With SOGGA, we obtain for a (11-20) slab of Ni<sub>2</sub>PdCo<sub>3</sub> (P3m1, no. 156) (film thickness 5.1 Å) a vacuum work function of 4.5 eV.